crystal; system; functional; remark; extra thermal resistivity at T = 300 K [m K/kW]
beta-Si3N4; niobium-on-silicon substitution (NbSi), defects of charge +1 at 1×10²⁰ cm⁻³, no scattering by free electrons or holes, mean over crystal directions; r2SCAN + T-matrix and Boltzmann transport; "this method missed its lab check on dopants that give free carriers; the defect's scattering is probably a little low; may not be converged in the phonon mesh; this method makes the pure crystal's conductivity far too high"; 8.2